Calculated properties

Zn2InGaAl2O8 (C2/m) / SevenNet-l3i5 (machine-learned potential) / polycrystalline shear wave velocity: 3.780 km/s / Debye temperature Θ$_D$ from the average sound velocity: 567.3 K